crystal & space group & functional & result \\
\hline
Au3 Ba2 Ge1 & Pmm2 & r2SCAN & modulus of rigidity 18.1 GPa; E 48.6 GPa; ν 0.34; density 9.21 g cm⁻³; bulk modulus −V(∂P/∂V) 46.4 GPa; universal elastic anisotropy (AU) 0.86 \\
Ba7AuBi2O2 & I4/mmm & r²SCAN+rVV10 & principal component of the electric field gradient at the bismuth site -11.4 ×10²¹ V/m²; (Vxx − Vyy)/Vzz at the Bi site 0.09; magnitude of the Bi quadrupole coupling constant 117 MHz; highest Bi NQR frequency 19.4 MHz; principal component of the electric field gradient at the oxygen site 2.46 ×10²¹ V/m²; (Vxx − Vyy)/Vzz at the O site 0.06 \\
Y3CoAlS7 & P63 & r2SCAN & in-plane (ab) hole effective mass 14 m₀; hole effective mass along [001] 2.4 m₀ \\
Al3 Co1 Sc3 Sn2 & P-62m & r2SCAN & average Sc Bader charge 1.48 e; average Co Bader charge -3.16 e; average Al Bader charge 1.01 e; average Sn Bader charge -2.15 e \\
ScZr2Zn & Cm & r2SCAN & unscreened Drude plasma frequency ħω_p 2.61 eV; smallest principal Drude plasma energy ħω_p 2.21 eV; lowest plasmon excitation energy 14.89 eV; −ε1/ε2 at 633 nm 0.04; opaque-surface solar absorptance α_sol 40 %; visible light transmission (VLT) through a 10 nm film 21 % \\
Ca2 Cu5 Ni5 & Pmmm & r2SCAN & total magnetic moment per atom 0.00 μ_B/atom \\
AgCu2PSe4 & I-42m & r2SCAN & in-plane (ab) hole effective mass 0.62 m₀; hole effective mass along [001] 0.45 m₀ \\
Sc4Rh2Cu3 & C2/m & r2SCAN & 3d-projected local density of states at the Fermi level per eV per scandium atom 0.62; 4d-projected local density of states at the Fermi level per eV per rhodium atom 0.28; 3d-projected local density of states at the Fermi level per eV per copper atom 0.087 \\
As2 Ba1 Ga2 O7 & R32 & r2SCAN & electron occupation of the 4s subshell per arsenic atom 1.3; band center ε_4s − E_VBM of occupied As states -6.54 eV; electron occupation of the 4p subshell per arsenic atom 1.7; band center ε_4p − E_VBM of occupied As states -3.41 eV; electron occupation of the 2p subshell per oxygen atom 5.0; band center ε_2p − E_VBM of occupied O states -2.65 eV \\
B24 Gd3 Pu1 & P4/mmm & r2SCAN & 5d-projected local density of states at the Fermi level per eV per gadolinium atom 0.31; 4f-projected local density of states at the Fermi level per eV per gadolinium atom 0.25; 6d-projected local density of states at the Fermi level per eV per plutonium atom 0.11; 5f-projected local density of states at the Fermi level per eV per plutonium atom 1.72; 2p-projected local density of states at the Fermi level per eV per boron atom 0.051 \\
UIn3 & Pm-3m & r2SCAN & interband part of Im ε(ω) at a photon energy of 3 eV 11; interband part of Im ε(ω) at a photon energy of 5 eV 11 \\
Cs1 Ru1 Se2 & C2/c & r²SCAN+rVV10 & average Cs Bader charge 0.79 e; average Ru Bader charge 0.37 e; average Se Bader charge -0.58 e \\
Mg2CrPd8 & C2/m & r2SCAN & density of states at the Fermi level 0.72 per eV per atom \\
ordered PtBr0.5Cl0.5 & R3m & r²SCAN+rVV10 & closest Pt–Cl contact distance 2.49 Å; Pt–Pt nearest-neighbor distance 2.56 Å; closest Pt–Br contact distance 2.57 Å \\
As4 Cl2 Cu2 S3 & P2_1/m & r²SCAN+rVV10 & electron effective mass along b 0.97 m₀; effective mass mn* for electrons 15° away from [101] 1.3 m₀; effective mass mn* for electrons 21° away from [10−1] 3.0 m₀ \\
Ba2SrCa & Pmmm & r2SCAN & volume 57.8 Å³ per atom \\